With r2SCAN+rVV10, we obtain for a-Si:H (74 at.% Si and 26 at.% H, density 1.986 g/cm³) (remark: a learned potential made the glass) a vibrational specific heat (harmonic, T = 100 K) of 0.318 J/g·K, a vibrational specific heat (harmonic, T = 150 K) of 0.495 J/g·K, a vibrational specific heat (harmonic, T = 200 K) of 0.638 J/g·K, a vibrational specific heat (harmonic, T = 250 K) of 0.744 J/g·K, a vibrational specific heat (harmonic, T = 300 K) of 0.820 J/g·K and a vibrational specific heat (harmonic, T = 400 K) of 0.918 J/g·K.

With r2SCAN+rVV10, we obtain for amorphous germanium-phosphorus-selenium-sulfur (21 at.% Ge, 6 at.% P, 65 at.% Se and 8 at.% S) (remark: a learned potential made the glass) a vibrational specific heat (harmonic, T = 500 K) of 0.342 J/g·K and a vibrational specific heat (harmonic, T = 600 K) of 0.345 J/g·K.

Calculations on amorphous La66Ba34 oxide with r2SCAN+rVV10 (remark: a learned potential made the glass) yield a vibrational specific heat (harmonic, T = 500 K) of 0.347 J/g·K and a vibrational specific heat (harmonic, T = 600 K) of 0.352 J/g·K.

With r2SCAN+rVV10, we obtain for a-Si19.5B8.6Na7Al3.9O61.1 (remark: a learned potential made the glass) a vibrational specific heat (harmonic, T = 500 K) of 1.04 J/g·K and a vibrational specific heat (harmonic, T = 600 K) of 1.11 J/g·K.

With r²SCAN, we obtain for amorphous Ni50Mo32W18 (remark: a learned potential made the glass; some cells are partly ordered) a vibrational specific heat (harmonic, T = 500 K) of 0.261 J/g·K and a vibrational specific heat (harmonic, T = 600 K) of 0.263 J/g·K.

With r2SCAN+rVV10, we obtain for a-Hf34.7Al3.9O33.8N27.6 (remark: a learned potential made the glass) a vibrational specific heat (harmonic, T = 100 K) of 0.111 J/g·K, a vibrational specific heat (harmonic, T = 150 K) of 0.162 J/g·K, a vibrational specific heat (harmonic, T = 200 K) of 0.202 J/g·K, a vibrational specific heat (harmonic, T = 250 K) of 0.234 J/g·K, a vibrational specific heat (harmonic, T = 300 K) of 0.257 J/g·K and a vibrational specific heat (harmonic, T = 400 K) of 0.288 J/g·K.

Calculations on amorphous tantalum-titanium-nickel alloy (48 at.% Ta, 31 at.% Ti and 21 at.% Ni) with r²SCAN (remark: a learned potential made the glass) yield a vibrational specific heat (harmonic, T = 500 K) of 0.214 J/g·K and a vibrational specific heat (harmonic, T = 600 K) of 0.216 J/g·K.

With r2SCAN+rVV10, we obtain for a-Si34.8B7.6O10.4N47.2 (remark: a learned potential made the glass) a vibrational specific heat (harmonic, T = 100 K) of 0.163 J/g·K, a vibrational specific heat (harmonic, T = 150 K) of 0.315 J/g·K, a vibrational specific heat (harmonic, T = 200 K) of 0.460 J/g·K, a vibrational specific heat (harmonic, T = 250 K) of 0.590 J/g·K, a vibrational specific heat (harmonic, T = 300 K) of 0.703 J/g·K and a vibrational specific heat (harmonic, T = 400 K) of 0.876 J/g·K.